First-principles data

Compound  Space group  System  Functional  Result
Al₃Rh₂Ti  -  (110) surface slab, ~8 Å thick, indexed on the ordered crystal's axes  DFT-r2SCAN  density of electronic states g(E) within roughly 0.2 eV on either side of the Fermi level 0.608 states/eV per atom
SnNiSc(100) surface  Pnma, orthorhombic  slab thickness = 9.9 Å  DFT-PBEsol  calculated band-gap energy 0.00 eV